Ta(NMe2)5 adsorbed on 4H-SiC(0001), with one OH on each top Si atom, intact molecule, surface coverage 1.02 nm^-2
functional: r²SCAN+rVV10
remark: an idealized termination
Bader charge on the adsorbate (net, positive for electron loss): 0.03 e
adsorption-induced change in vacuum level, ΔE_vac: -0.30 eV

H(ads) on Ru(0001) with an existing CN coverage of 2.0 nm⁻², surface cell area 1.02 nm²
functional: rev-vdW-DF2
Bader charge on the adsorbate (net): -0.26 e
work-function difference between the surface with and without the adsorbate: 0.03 eV
highest unscaled harmonic adsorbate frequency ω_max: 1107 cm⁻¹

SiH4 adsorbed on GaN(0001), with OH on three in four of the top Ga atoms and H2O on the rest, coverage 0.95 per nm², intact
functional: r²SCAN+rVV10
remark: the slab has an unscreened polarization field; the surface is metastable, as it has a lower form; at best metastable, as a reacted form is lower in r2SCAN+rVV10
Bader charge on the adsorbate (net, positive for electron loss): 0.01 e
adsorption-induced change in vacuum level, ΔE_vac: 0.07 eV

clean TiN(100) with adsorbed NbCl5, intact molecule, surface coverage 0.86 nm^-2
functional: r²SCAN+rVV10
Bader charge on the adsorbate (net, positive for electron loss): -1.27 e
ΔΦ_ads: 2.29 eV
absolute value of the Hirshfeld magnetic moment on the adsorbate: 0.95 μB